## α-quartz silicon(IV) oxide, As(Si)–Mg(Si) complex, charge 0, spin 1/2, about C1 symmetry, nucleus: O with 1 Si at 1.61 Å and 1 Mg at 1.90 Å, with the most spin
PBEsol on HSE06 geometries results
remark: HSE06, which gave the structure, may spread the hole too far
a_iso(¹⁷O): -15.5 MHz
b(¹⁷O) in A∥ = a + 2b: -69.8 MHz
e²qQ/h for ¹⁷O: -6.95 MHz
site spin magnetisation (Voronoi-cell integration): 0.467 electrons

## monoclinic HfO2 [P21/c], Cr on Hf's site, charge -1, spin 3/2, about C1 symmetry, nucleus: O with 1 Cr at 2.09 Å and 3 Hf at 2.13 to 2.24 Å, 2.09 Å from the atom with the most spin
PBEsol on HSE06 geometries results
a_iso(¹⁷O): 2.22 MHz
b(¹⁷O) in A∥ = a + 2b: 0.91 MHz
e²qQ/h for ¹⁷O: -1.90 MHz
site spin magnetisation (Voronoi-cell integration): 0.012 electrons

## α-aluminum(III) oxide [R-3c, no. 167], P(Al) center, charge +1, spin 1/2, about C3 symmetry, nucleus: O with 1 P at 1.64 Å and 3 Al at 1.94 to 2.16 Å, 1.64 Å from the atom with the most spin, mean of 3 alike
r2SCAN on HSE06 geometries results
remark: this charge is never the stable one; in a test radical the isotropic part was over 25% off the all-electron value
a_iso(¹⁷O): -54.0 MHz
b(¹⁷O) in A∥ = a + 2b: -9.41 MHz

## baddeleyite (zirconium(IV) oxide), Ti(Zr) center, charge +2, spin 1, about C1 symmetry, nucleus: O with 3 Zr at 2.06 to 2.14 Å, 4.99 Å from the atom with the most spin
r2SCAN on HSE06 geometries results
remark: a lower, rearranged state exists; in a test radical the isotropic part was over 25% off the all-electron value
a_iso(¹⁷O): -4.54 MHz
b(¹⁷O) in A∥ = a + 2b: -4.61 MHz